PBE gives AlGaSb2 (No. 115) an enthalpy of mixing ΔH_mix from the F-43m end members GaSb and AlSb of 3.158 meV/atom.
GW (G₀W₀@PBE) predicts that cubic cadmium(II) telluride (No. 216) has a calculated electronic band gap of 1.5 eV. Experiment gives it a band gap of 1.47 eV (300 K).